Simulation summary

formula	symmetry	case	method	mean outward relaxation of the nearest neighbours around the defect [angstrom]	largest atomic shift in the host crystal [angstrom]
CaCuPtGe2	I-4m2	neutral Ca vacancy, 25-atom cell	r2SCAN	0.001	0.086